Calculated properties

When the (010) surface of Hg2CdTe3 [Imm2, orthorhombic] (20.7 Å thick film) is calculated with AM05, the E_vac − E_VBM is 4.9 eV.
We ran HSE06@PBE on the (010) surface of tantalum pentoxide [Pmmn, orthorhombic] (13.0 Å thick film) and found that its E_vac − E_VBM is 6.8 eV.
When a two-dimensional crystal of SnZrS4 [P2/m, monoclinic] (1 monolayer) is calculated with revTPSS, the E_vac − E_VBM is 6.6 eV.
We ran DFT (PBEsol) on a sheet of Sb2Se3 and found that its E_vac − E_VBM is 5.2 eV.